Calculated properties

the surface step Al(CH₃)₃I* + ZrI₃* → Al(CH₃)₂I* + Zr(CH₃)I₃* at the Al-terminated (110) facet of D0_23-type ZrAl₃ was studied in optB88-vdW//rev-vdW-DF2 (remark: the same calculation in rev-vdW-DF2 missed its lab check; an adsorbate has partly split; the saddle is only one stage's, and another may be higher; the barrier may be too low, as DFT didn't follow the whole path; DFT didn't follow the whole path), where its activation energy relative to the separately adsorbed reactants equals 0.34 eV.
Within RPBE//rev-vdW-DF2, the reaction Ir(acac)(CO)2* + O* → Ir(acac)(CO)* + CO2* on Ir(111) precovered with 7.4 O per nm² (1.61 nm² cell, acac: acetylacetonate) (remark: the barrier may be too low, as DFT didn't follow the whole path) is found to have an activation energy relative to the separately adsorbed reactants of 1.54 eV.
the reaction RhF6* + Al* → RhF5* + AlF* on Rh(111) precovered with 11.9 Al per nm² (1.01 nm² cell) was studied in optB88-vdW//rev-vdW-DF2 (remark: the same calculation in rev-vdW-DF2 missed its lab check on clean surfaces' barriers; it may split as it lands; the surface itself rearranges; the layer rearranges into a higher form than its reference, and a lower one may exist; the search may have missed a lower arrangement of the layer; the saddle is mainly another motion than the bond's breaking; further bonds break past the saddle), where its activation energy relative to the separately adsorbed reactants equals 0.33 eV.
the reaction TiF4* + SiI3* → TiF3* + SiFI3* on Si/Ti-terminated C54-TiSi2(131) (axes a < b < c) was studied in rev-vdW-DF2 (remark: this method missed its lab check; only an estimate, as no saddle converged), where its activation energy relative to the separately adsorbed reactants equals 1.53 eV.
Within r2SCAN+rVV10//rev-vdW-DF2, the reaction MoO2(acac)2* + O* → MoO2(acac)* + CH3C(O)2CHC(CH3)O* on Mo(110) precovered with 4.6 O per nm² (1.75 nm² cell, acac: acetylacetonate) (remark: the same calculation in rev-vdW-DF2 missed its lab check on clean surfaces' barriers; the barrier may be too high, as the path starts above the reactants' lowest state; the path may rise further; only an estimate, as no saddle converged) is found to have an activation energy relative to the separately adsorbed reactants of 3.03 eV.
Within rev-vdW-DF2, the reaction Mo(OH)Cl₄* + H* → MoCl₄* + H₂O* on Mo/Si-terminated tetragonal MoSi₂(110) (remark: this method missed its lab check; the saddle is only one stage's, and another may be higher; DFT didn't follow the whole path) is found to have an activation energy relative to the separately adsorbed reactants of 1.13 eV.
H₂_ads + I_ads -> HI_ads + H_ads on Ti₅Si₃(0001) (mixed Si/Ti-terminated) was studied in rev-vdW-DF2 (remark: this method missed its lab check; the program warned about an electronic state; the barrier may be too low, as DFT didn't follow the whole path), where its activation energy relative to the separately adsorbed reactants equals 2.69 eV.
HfNBr₂* + H* → HfNBr* + HBr* on HfN(100) (Hf/N termination) was studied in RPBE//rev-vdW-DF2 (remark: freeing the products takes more than this barrier; a much lower path may exist; the path's real top is probably higher; only an estimate, as no saddle converged; a reactant or product has no intact minimum), where its activation energy relative to the separately adsorbed reactants equals 3.18 eV.
Within RPBE//rev-vdW-DF2, the reaction ZnI* + H* → Zn* + HI* on Cu(111) (remark: an adsorbate has partly split; only an estimate, as no saddle converged) is found to have an activation energy relative to the separately adsorbed reactants of 1.43 eV.
Within optB88-vdW//rev-vdW-DF2, the reaction Al(CH3)3Cl* + NiCl* → Al(CH3)2Cl* + Ni(CH3)Cl* on Al-terminated NiAl(100) (remark: the same calculation in rev-vdW-DF2 missed its lab check; a bond is so stretched that an adsorbate may be little more than its pieces; the saddle has no imaginary mode on a rigid slab; close to its periodic image, so may depend on the cell's size) is found to have an activation energy relative to the separately adsorbed reactants of 0.65 eV.
Within RPBE//rev-vdW-DF2, the surface step Al(C₂H₅)* + H* → Al* + C₂H₆* on a RuAl(110) surface terminated by both Al and Ru is found to have an activation energy relative to the separately adsorbed reactants of 1.94 eV.
Pt(acac) + O → Pt + CH₃C(O)₂CHC(CH₃)O, all species adsorbed, on Pt(111) (acac: acetylacetonate) was studied in RPBE//rev-vdW-DF2 (remark: the path may rise further; the barrier may be too low, as DFT didn't follow the whole path; only an estimate, as no saddle converged), where its activation energy relative to the separately adsorbed reactants equals 2.55 eV.
Within optB88-vdW//rev-vdW-DF2, the reaction CuCl* + Al* → AlCl* + Cu* on Al/Cu-terminated η2-CuAl(001) (axes b < c < a) (remark: the same calculation in rev-vdW-DF2 missed its lab check; the saddle is only one stage's, and another may be higher; DFT didn't follow the whole path) is found to have an activation energy relative to the separately adsorbed reactants of 0.71 eV.
the reaction Ni(acac)2* + H* → Ni(acac)* + Hacac* on Al-terminated Ni2Al3(10-11) (Hacac: acetylacetone (enol), acac: acetylacetonate) was studied in rev-vdW-DF2 (remark: this method missed its lab check; a much lower path may exist; only an estimate, as no saddle converged), where its activation energy relative to the separately adsorbed reactants equals 3.16 eV.
Within optB88-vdW//rev-vdW-DF2, the reaction Ru(CH2CHCH2)2(cod)* + H* → Ru(CH2CHCH2)(cod)* + CH3CHCH2* on Ru(0001) precovered with 10.1 H per nm² (1.59 nm² cell, cod: 1,5-cyclooctadiene) (remark: the same calculation in rev-vdW-DF2 missed its lab check on clean surfaces' barriers; the search may have missed a lower arrangement of the layer; only an estimate, as no saddle converged) is found to have an activation energy relative to the separately adsorbed reactants of 1.30 eV.
Within r2SCAN+rVV10//rev-vdW-DF2, NH₃* + Cl* → NH₂* + HCl* on Si-terminated Mo₅Si₃(110) (remark: the same calculation in rev-vdW-DF2 missed its lab check) is found to have an activation energy relative to the separately adsorbed reactants of 1.65 eV.